DFT results

C6Si5Ta in No. 156; PBE; electronic DOS in a window of about ±0.4 eV centered on the Fermi energy: 0.153 states/eV per atom
ordered In0.5Al1.5O3 in No. 146, +0.75% biaxial strain in the (10-10) plane; PBEsol; average electron effective mass: 0.35 m_0